Simulation summary

| compound | case | functional | remark | quadrupole coupling C_Q of ¹¹⁵In [MHz] | field-gradient asymmetry η |
|---|---|---|---|---|---|
| low-density a-InGaZnO<sub>4</sub> model with ρ = 5.24 g·cm⁻³ | In atom (bonded to 5 O; 3.95 Å from the defect) at an O vacancy (charge 0; the missing O was bonded to 2 Ga and 1 Zn; nearest metals Zn at 1.5 Å, Ga at 1.5 Å, Ga at 2.6 Å, In at 3.3 Å and In at 3.8 Å) | DFT (r2SCAN) | such values missed their lab check, which had only other elements; a learned potential made the glass; includes a lasting rearrangement of the glass | -273 | 0.50 |